First-principles data

When a Zn atom (neighbours O at 1.93, 1.94 and 2.02 Å; H at 1.69 Å; nearest metal Zn at 2.70 Å; 1.69 Å from the defect) at an O vacancy holding one H (charge +1; as H on metal; the missing O was bonded to 1 In and 3 Zn; nearest metals Zn at 2.0 Å, Zn at 2.2 Å, In at 2.6 Å, Zn at 2.7 Å and Zn at 3.2 Å) in amorphous In-Zn oxide (In:Zn = 1:5) is calculated with LAK on r²SCAN geometries (remark: such values missed their lab check; a learned potential made the glass), the ⁶⁷Zn quadrupolar coupling constant C_Q is 12.6 MHz and the electric field gradient asymmetry parameter is 0.52.

When a Zn atom (bonded to 3 O; to 4 O without the defect; 3.14 Å from the defect) at an O vacancy holding one H (charge -1; as H on metal; the missing O was bonded to 1 Ga and 2 Zn; nearest metals Ga at 1.5 Å, Zn at 1.5 Å, Zn at 1.9 Å, Zn at 3.1 Å and Zn at 3.2 Å) in amorphous ternary oxide containing gallium and zinc in a mole ratio of 1 to 5 is calculated with HSE06 on r²SCAN geometries (remark: such values missed their lab check; a learned potential made the glass; it may ionize in a larger cell; metals trap two of the electrons, and in HSE06 such forms are almost never as stable as charge +1), the ⁶⁷Zn quadrupolar coupling constant C_Q is 47.9 MHz.

We ran LAK on r²SCAN geometries on a Zn atom (bonded to 4 O; 3.62 Å from the defect) at an O vacancy (charge 0; the missing O was bonded to 1 In and 2 Zn; nearest metals Zn at 1.6 Å, Zn at 1.6 Å, In at 1.9 Å, Zn at 3.3 Å and Zn at 3.4 Å) in amorphous ternary oxide containing indium and zinc in a mole ratio of 1 to 2 (remark: such values missed their lab check; a learned potential made the glass) and found that its ⁶⁷Zn quadrupolar coupling constant C_Q is 16.6 MHz.